W2Mo2SeTe7 in P3m1 by HSE06@PBE → calculated band gap 0.92 eV
OsTcO6 in P4/mmm, uniaxial ε_[001] = +1.5%, ε⊥ = 0 by DFT (PBEsol) → mean distance to the nearest neighbour 1.871 Å, shortest distance from Tc to its first shell of neighbours 1.867 Å, longest distance from Tc to its first shell of neighbours 1.891 Å
In3GaN4 in P3m1, +1% (0001) biaxial strain by DFT (PBEsol) → volume 14.7 Å³/atom
TiNbVN3 in P-6m2, P-6m2 ordering, 14% unlike pairs by WC (remark: doubtful: it includes the strain energy of another functional's geometry) → energy relative to the P3m1 order 1.481 meV/atom
Li2AsPS6 in Cm, +3% (100) biaxial strain by PBE+SOC → calculated band gap 1.49 eV
Zr2Ti3N5 in C2/m, +0.75% (001) biaxial strain by PET-OMAD-S (machine-learned potential) → energy relative to the unstrained cell 1.675 meV/atom, mean in-plane stress, positive in tension 3.450 GPa
PbSi4C2Ge3 in R3m, -1.2% biaxial strain in the (0001) plane by GFN1-xTB (tight binding) → density of states within about 0.2 eV of the Fermi level 0.257 states/eV per atom
rock-salt YN in Fm-3m, -1.5% strain applied along the [110] axis by DFT-LDA → energy relative to the unstrained cell 3.207 meV/atom, uniaxial stress, positive in tension -4.963 GPa